r2SCAN+rVV10 with HSE06 band edges gives Fm-3m BaTe(100) on Fm-3m CaO(100) a band offset VBM(BaTe) − VBM(CaO) of 1.65 eV and a band offset CBM(BaTe) − CBM(CaO) of -1.62 eV.
r2SCAN+rVV10 predicts that Cu2CdSnS4(001) deposited on MgGeP2(001) has a work of separation of 0.90 J/m2, a shortest interfacial contact distance of 2.26 Å and a dipole-induced potential shift at the interface of 0.03 eV.
a dielectric-dependent hybrid with spin–orbit coupling predicts that SrxPb1−xSnO3 (x = 0.5)/BaxPb1−xZrO3 (x = 0.5) on a (001) LaInO3 substrate has a band offset VBM(Sr0.5Pb0.5SnO3) − VBM(Ba0.5Pb0.5ZrO3) of -0.092 eV, a calculated E_g(Sr0.5Pb0.5SnO3) of 3.114 eV and a calculated E_g(Ba0.5Pb0.5ZrO3) of 4.286 eV.
r2SCAN gives type-B NiSi2 contact on Si(111), NiSi2(111)∥Si(111), with Sb dopant atoms on interfacial Si sites (0.49 × 10¹⁴ atoms per square centimeter) (remark: a nearly equal site gives another shift; the reference site may not be converged; an idealized interface; this method failed its lab check) a segregation energy from bulk Si of -0.36 eV and an interface segregation energy with respect to a bulk-like site in NiSi2 of -1.44 eV.
r2SCAN+rVV10 with HSE06 band edges gives YbPd(111) on top of hexagonal CdS(0001)A (remark: this method failed a lab check: a barrier's change between two metals on one substrate) a Φ_Bn of -0.07 eV and a Φ_Bp of 2.26 eV.
r2SCAN+rVV10 predicts that orthorhombic perovskite BaTiO3(100) deposited on Cu2CdGeTe4(001) has a work of separation of 0.61 J/m2, a shortest interfacial contact distance of 1.93 Å and a dipole-induced potential shift at the interface of -0.22 eV.
HSE06 with spin–orbit coupling predicts that In0.1875Ga0.8125As0.75Sb0.25/CdS on a (110) InP substrate (remark: this method failed a lab check: barrier for electrons) has a band offset CBM(CdS) − CBM(In0.1875Ga0.8125As0.75Sb0.25) of -0.137 eV.
r2SCAN with HSE06 band edges gives a Ti2Ga contact on CdTe(001) (remark: this method failed its lab check) a Φ_Bn of 0.38 eV and a Φ_Bp of 0.87 eV.
r2SCAN predicts that amorphous Dy0.7Hf0.3O1.65 on 4H-SiC (remark: a learned potential made the glass) has a gate insulator density ρ_ins of 8.387 g/cm3 and a high-frequency dielectric constant of the insulator of 3.843.
HSE06 with spin–orbit coupling predicts that In0.5Ga0.5P/Al0.125Ga0.875P on GaP0.875Sb0.125(001) has a band offset CBM(Al0.125Ga0.875P) − CBM(In0.5Ga0.5P) of -0.122 eV, a band offset VBM(In0.5Ga0.5P) − VBM(Al0.125Ga0.875P) of 0.138 eV, a calculated E_g(In0.5Ga0.5P) of 2.010 eV and a calculated E_g(Al0.125Ga0.875P) of 2.026 eV.
r2SCAN+rVV10 with HSE06 band edges predicts that a film of SrF2(111) on CaO2H2(0001) has a band offset VBM(SrF2) − VBM(CaO2H2) of -2.33 eV and a band offset CBM(SrF2) − CBM(CaO2H2) of 0.60 eV.
r2SCAN+rVV10 predicts that R-3m LiRhO2(10-14) on P-4m2 InGaAs2(001) [zincblende (100)] has a work of separation of 1.37 J/m2, a shortest interfacial contact distance of 1.92 Å and a dipole-induced potential shift at the interface of -0.76 eV.
r2SCAN+rVV10 with HSE06 band edges predicts that Fm-3m MgSe(100) on Fm-3m HgF2(100) has a band offset VBM(MgSe) − VBM(HgF2) of 1.25 eV and a band offset CBM(MgSe) − CBM(HgF2) of 1.30 eV.
r2SCAN predicts that TiSi(010)/Si(110) contact with Se dopant atoms on interfacial Si sites (1.59 × 10¹⁴ atoms per square centimeter) (remark: the contact is strongly strained; an idealized interface; this method failed its lab check) has a segregation energy from bulk Si of -2.30 eV, an interface segregation energy with respect to a bulk-like site in TiSi of -1.64 eV and a partition energy in TiSi relative to Si of -0.66 eV.
r2SCAN+rVV10 with HSE06 band edges predicts that P2/c InNbO4(110) on Fm-3m PbS(110) has a band offset VBM(InNbO4) − VBM(PbS) of -3.26 eV.
r2SCAN+rVV10 gives Sn(101) deposited on AgScSe2(10-10) a shortest interfacial contact distance of 2.73 Å.
r2SCAN predicts that the amorphous HfO2/crystalline Ir3Cu interface (remark: a learned potential made the glass) has a vacuum work function of the electrode cleaved from the insulator of 5.354 eV and a work per unit area to separate the interface without relaxation of 1.300 J/m2.
r2SCAN+rVV10 gives Er(0001) deposited on PrAlO3(0001) (remark: this method failed a lab check: work of separation) a work of separation of 1.90 J/m2.
r2SCAN with HSE06 band edges gives RuB2 on Si(001) (remark: this method failed its lab check) a Φ_Bn of 0.61 eV and a Φ_Bp of 0.51 eV.
r2SCAN+rVV10 predicts that Nb3Si2(110) deposited on GaAs(110) (remark: this method failed a lab check: work of separation) has a work of separation of 2.57 J/m2.
r2SCAN with HSE06 band edges predicts that a CaSi contact on Si(110), with In segregated at the interface (remark: this method failed its lab check) has a Φ_Bn of 0.63 eV and a Φ_Bp of 0.49 eV.
r2SCAN+rVV10 gives WTe2(001) deposited on WB2(0001) a work of separation of 1.56 J/m2, a shortest interfacial contact distance of 2.64 Å and a Φ(WTe2) − Φ(WB2) of -0.34 eV.
r2SCAN+rVV10 predicts that InSb(110) deposited on Ag2MoO4(110) has a work of separation of 0.88 J/m2, a shortest interfacial contact distance of 2.07 Å and a dipole-induced potential shift at the interface of -0.34 eV.
r2SCAN+rVV10 predicts that P42/nmc ZrO2(101) on P21/m V2O5(001) has a work of separation of 0.51 J/m2, a shortest interfacial contact distance of 2.32 Å and a dipole-induced potential shift at the interface of 0.07 eV.
r2SCAN with HSE06 band edges gives a Tb contact on CdS(10-10) (remark: this method failed a lab check: a barrier's change between two contacts on one III–V crystal; this method failed a lab check: a barrier's change between two nitrides or other such compounds on Si or Ge; 4f levels left out) a Φ_Bn of -0.37 eV and a Φ_Bp of 2.53 eV.
HSE06 with spin–orbit coupling gives AlxGa1−xAs (x = 0.875)/AlAs1−xSbx (x = 0.125) on a (001) GaAs substrate a band offset CBM(AlAs0.875Sb0.125) − CBM(Al0.875Ga0.125As) of -0.117 eV, a band offset VBM(Al0.875Ga0.125As) − VBM(AlAs0.875Sb0.125) of -0.223 eV, a calculated E_g(Al0.875Ga0.125As) of 1.965 eV and a calculated E_g(AlAs0.875Sb0.125) of 1.624 eV.
r2SCAN+rVV10 predicts that rhombohedral BaTiO3(11-20) deposited on SiSe2(010) has a work of separation of 0.28 J/m2, a shortest interfacial contact distance of 2.83 Å and a dipole-induced potential shift at the interface of 0.07 eV.
r2SCAN+rVV10 gives Ag(001) bonded to Ta-terminated tungsten carbide-structured TaN(10−11) a work of separation of 2.86 J/m2, a W_ad (capped at 2γ_metal) of 2.59 J/m2, a contact angle of 0 deg and an equilibrium interfacial distance d_0 of 2.34 Å.
r2SCAN+rVV10 with HSE06 band edges gives a film of ThO2(111) on CaCO3(0001) a band offset VBM(ThO2) − VBM(CaCO3) of 0.52 eV and a band offset CBM(ThO2) − CBM(CaCO3) of -0.59 eV.
r2SCAN+rVV10 gives LaNi2(100) deposited on AlN(11-20) (remark: this method failed a lab check: work of separation) a work of separation of 2.30 J/m2.
r2SCAN+rVV10 gives a film of AgGaSe2(101) on MgSiAs2(101), lattice match 2 (remark: this method missed its lab check) a band offset VBM(AgGaSe2) − VBM(MgSiAs2) of -0.66 eV and a band offset CBM(AgGaSe2) − CBM(MgSiAs2) of -1.28 eV.
r2SCAN predicts that the amorphous ZrO2/crystalline ScTa interface, interfacial oxygen 4.5 nm⁻² (remark: a learned potential made the glass) has a vacuum work function of the electrode cleaved from the insulator of 3.419 eV and a work per unit area to separate the interface without relaxation of 4.445 J/m2.